Within r2SCAN, Li3GdSi2 (P-3m1) is found to have a magnetic moment of 0.00 μ_B/atom.

The (01-13) surface of Li2Lu2Cu2P3 (P-3m1) was studied in r2SCAN, where its surface energy γ equals 0.78 J/m^2.

Within r²SCAN+rVV10, the (111) face of orthorhombic barium metatitanate (No. 38) (remark: may be polar) is found to have a surface energy γ of 1.57 J/m^2.

Within VASP (PBEsol with hybrid band edges), SnSe (Na doping 10^20/cm³, Pb doping 10^19.4/cm³, growth temp. 300°C, anion share 1) is found to have a log10 of the free hole concentration p in cm⁻³ of 20.00, a base-10 logarithm of the compensating charge per cubic centimeter of 15.98, a decimal logarithm of the solubility in atoms per cubic centimetre of 19.42 and a thermodynamic supersaturation of 0.163 eV.

Within PBEsol, ⅓ CH3 + ⅓ F + ⅓ H on Si(111) at +2% strain is found to have a grafting energy of -0.192 eV per site.

Within r²SCAN+rVV10, monoclinic CaMgCl₄ (No. 10) is found to have a formation energy per atom of -2.48 eV/atom.

RbBiF4 (P21/m) was studied in r2SCAN, where its magnetic moment equals 0.00 μ_B/atom.

Within r²SCAN+rVV10, tetragonal Cs₂PtI₄ (No. 123) is found to have an atomic volume of 48.7 Å^3/atom.

Within r2SCAN, BaZr(BO3)2 (R-3) is found to have a formation energy per atom of -3.18 eV/atom.

Within HSE06, Tl3TaS4 (I-43m) is found to have a calculated direct band gap of 3.27 eV. As measured, Tl3TaS4 (I-43m) has a band gap of 2.6 eV.

The (11-21) surface of AcPt3Al2 (P6/mmm) was studied in PET-MAD, where its CH₄ dissociation TS energy from a machine-learning potential on structures it optimized equals 0.80 eV, its adsorption energy of intact CH₄ from a machine-learned potential, with geometries optimized by the same potential equals -0.46 eV and its co-adsorption energy of neighbouring CH₄ fragments from a machine-learning interatomic potential at its own optimised geometries equals 0.51 eV.

tetragonal Li₂Ca₃Mg₂F₁₂ (No. 142) was studied in r2SCAN, where its atomic volume equals 12.3 Å^3/atom.